Calculated properties

Al0.75Sc0.25N in the zinc blende structure with hafnium occupying 8.33% of the cation sites and carbon 8.33% of the anion sites, stress-free, Al32Sc12Hf4C4N44 SQS supercell, one configuration
functional: r2SCAN+rVV10
Bader charge of Al (average): 2.47 e
Bader charge of Sc (average): 1.86 e
Bader charge of Hf (average): 2.15 e
Bader charge of N (average): -2.27 e
Bader charge of C (average): -2.55 e

wurtzite Al0.75Sc0.25N with Si on 6.25% of the cation sites and compensating vacancies on 2.08% of the cation sites, (0001) film at +3% biaxial strain, one quasi-random Al32Sc12Si3N48 cell
functional: r2SCAN+rVV10
Bader charge of Al (average): 2.49 e
Bader charge of Sc (average): 1.90 e
Bader charge of Si (average): 3.11 e
Bader charge of N (average): -2.33 e

rock salt AlN with Be on 4.17% of the cation sites and O on 4.17% of the anion sites, stress-free, one quasi-random Al46Be2N46O2 cell
functional: r2SCAN+rVV10
Bader charge of Al (average): 2.55 e
Bader charge of Be (average): 1.75 e
Bader charge of N (average): -2.54 e
Bader charge of O (average): -1.79 e

polar o-ZrO2 co-doped on the cation sublattice with Al (3.12%) and Ta (3.12%), stress-free, Zr30AlTaO64 SQS supercell, one configuration
functional: r2SCAN+rVV10
Bader charge of Al (average): 2.60 e
Bader charge of Zr (average): 2.69 e
Bader charge of Ta (average): 3.04 e
Bader charge of O (average): -1.35 e

La-substituted Al0.83Sc0.17N in the rocksalt structure (La cation-site fraction 8.33%), stress-free, Al36Sc8La4N48 SQS supercell, one configuration
functional: r2SCAN+rVV10
Bader charge of Al (average): 2.51 e
Bader charge of Sc (average): 1.89 e
Bader charge of La (average): 1.78 e
Bader charge of N (average): -2.35 e

NaCl-type Al0.75Sc0.25N with 2.08% Ca and 2.08% Hf substitution on the cation sublattice, stress-free, Al34Sc12HfCaN48 SQS supercell, one configuration
functional: r2SCAN+rVV10
Bader charge of Al (average): 2.52 e
Bader charge of Sc (average): 1.89 e
Bader charge of Ca (average): 1.36 e
Bader charge of Hf (average): 2.42 e
Bader charge of N (average): -2.34 e

layered hexagonal phase of AlN with a scandium cation fraction of 41.7%, constrained to stay flat, in-plane cell vectors of the wurtzite phase's (0001) plane scaled by -1% biaxial strain, one special quasi-random Al28Sc20N48 cell
functional: r2SCAN+rVV10
Bader charge of Al (average): 2.51 e
Bader charge of Sc (average): 1.85 e
Bader charge of N (average): -2.24 e

wurtzite Al0.67Sc0.33N with La on 8.33% of the cation sites, (0001) film at -1% biaxial strain, one quasi-random Al28Sc16La4N48 cell
functional: r2SCAN+rVV10
Bader charge of Al (average): 2.49 e
Bader charge of Sc (average): 1.87 e
Bader charge of La (average): 1.79 e
Bader charge of N (average): -2.22 e

Hf0.5Zr0.5O2 + 6.25 at.% Al (cation basis), orthorhombic Pbca, antipolar, with 1.56% of O sites empty to balance the dopant charge, coherent with the (001) plane of the polar phase at 0% biaxial strain, in its own most stable orientation, one SQS supercell (Hf15Zr15Al2O63)
functional: r2SCAN+rVV10
Bader charge of Al (average): 2.59 e
Bader charge of Hf (average): 2.73 e
Bader charge of Zr (average): 2.68 e
Bader charge of O (average): -1.37 e

NaCl-type AlN with 33.3% Ca and 16.7% Ta substitution on the cation sublattice, stress-free, Al24Ca16Ta8N48 SQS supercell, one configuration
functional: r2SCAN+rVV10
Bader charge of Al (average): 2.48 e
Bader charge of Ta (average): 2.56 e
Bader charge of Ca (average): 1.43 e
Bader charge of N (average): -2.14 e

wurtzite AlN with Gd on 33.3% of the cation sites, stress-free, one quasi-random Al32Gd16N48 cell
functional: r2SCAN+rVV10
Bader charge of Al (average): 2.48 e
Bader charge of Gd (average): 1.85 e
Bader charge of N (average): -2.27 e

wz-AlN:Ca,Ti with 8.33% Ca and 8.33% Ti as percentages of all cation sites, (0001)-oriented film at -1% biaxial strain, single Al40Ca4Ti4N48 special quasirandom structure
functional: r2SCAN+rVV10
Bader charge of Al (average): 2.50 e
Bader charge of Ca (average): 1.42 e
Bader charge of Ti (average): 2.05 e
Bader charge of N (average): -2.37 e

tetragonal HfO2:Al,Ta (P42/nmc, 6.25% Al and 6.25% Ta relative to all cations), stress-free, Hf28Al2Ta2O64 SQS supercell, one configuration
functional: r2SCAN+rVV10
remark: the tetragonal cell is distorted, and is tetragonal only on average
Bader charge of Al (average): 2.59 e
Bader charge of Hf (average): 2.73 e
Bader charge of Ta (average): 3.04 e
Bader charge of O (average): -1.37 e

wz-Al0.75Sc0.25N:Mg,Si with 8.33% Mg and 8.33% Si as percentages of all cation sites, stress-free, Al28Sc12Si4Mg4N48 SQS supercell, one configuration
functional: r2SCAN+rVV10
Bader charge of Al (average): 2.49 e
Bader charge of Si (average): 3.14 e
Bader charge of Sc (average): 1.88 e
Bader charge of Mg (average): 1.70 e
Bader charge of N (average): -2.33 e

Be/O co-substituted B1-Al0.67Sc0.33N (Be on 8.33% of cation sites, O on 8.33% of anion sites), stress-free, Al28Sc16Be4N44O4 SQS supercell, one configuration
functional: r2SCAN+rVV10
Bader charge of Al (average): 2.53 e
Bader charge of Sc (average): 1.91 e
Bader charge of Be (average): 1.73 e
Bader charge of N (average): -2.32 e
Bader charge of O (average): -1.54 e

wurtzite Al0.75Sc0.25N with O on 6.25% of the anion sites and compensating vacancies on 2.08% of the cation sites, stress-free, one quasi-random Al35Sc12N45O3 cell
functional: r2SCAN+rVV10
Bader charge of Al (average): 2.50 e
Bader charge of Sc (average): 1.90 e
Bader charge of N (average): -2.34 e
Bader charge of O (average): -1.59 e

La-substituted AlN in the rocksalt structure (La cation-site fraction 4.17%), stress-free, Al46La2N48 SQS supercell, one configuration
functional: r2SCAN+rVV10
Bader charge of Al (average): 2.53 e
Bader charge of La (average): 1.74 e
Bader charge of N (average): -2.50 e

wurtzite Al0.75Sc0.25N with In on 8.33% of the cation sites, stress-free, one quasi-random Al32Sc12In4N48 cell
functional: r2SCAN+rVV10
Bader charge of Al (average): 2.49 e
Bader charge of In (average): 1.54 e
Bader charge of Sc (average): 1.89 e
Bader charge of N (average): -2.26 e

ZrO2 + 6.25 at.% Al (cation basis), orthorhombic Pbca, antipolar, with 1.56% of O sites empty to balance the dopant charge, coherent with the (111) plane of the polar phase at +3% biaxial strain, in its own most stable orientation, one SQS supercell (Zr30Al2O63)
functional: r2SCAN+rVV10
Bader charge of Al (average): 2.58 e
Bader charge of Zr (average): 2.69 e
Bader charge of O (average): -1.36 e

rock salt Al0.83Sc0.17N with Lu on 8.33% of the cation sites, stress-free, one quasi-random Al36Sc8Lu4N48 cell
functional: r2SCAN+rVV10
Bader charge of Al (average): 2.53 e
Bader charge of Sc (average): 1.89 e
Bader charge of Lu (average): 1.94 e
Bader charge of N (average): -2.37 e

P21/c HfO2 with 6.25% of the cations replaced by Al, charge-balanced by O vacancies at 1.56% site concentration, coherent with the (111) plane of the polar phase at -1% biaxial strain, in its own most stable orientation, one SQS supercell (Hf30Al2O63)
functional: r2SCAN+rVV10
remark: the monoclinic phase is strongly distorted
Bader charge of Al (average): 2.59 e
Bader charge of Hf (average): 2.73 e
Bader charge of O (average): -1.38 e

wurtzite AlN with Mg on 4.17% of the cation sites and O on 4.17% of the anion sites, stress-free, Al46Mg2N46O2 SQS supercell, one configuration
functional: r2SCAN+rVV10
Bader charge of Al (average): 2.50 e
Bader charge of Mg (average): 1.70 e
Bader charge of N (average): -2.50 e
Bader charge of O (average): -1.78 e

Gd-substituted Al0.67Sc0.33N in the rocksalt structure (Gd cation-site fraction 4.17%), stress-free, Al30Sc16Gd2N48 SQS supercell, one configuration
functional: r2SCAN+rVV10
Bader charge of Al (average): 2.52 e
Bader charge of Sc (average): 1.89 e
Bader charge of Gd (average): 1.86 e
Bader charge of N (average): -2.28 e

wz-AlN:Zn,Mo with 25% Zn and 8.33% Mo as percentages of all cation sites, stress-free, Al32Zn12Mo4N48 SQS supercell, one configuration
functional: r2SCAN+rVV10
Bader charge of Al (average): 2.50 e
Bader charge of Mo (average): 2.24 e
Bader charge of Zn (average): 1.11 e
Bader charge of N (average): -2.13 e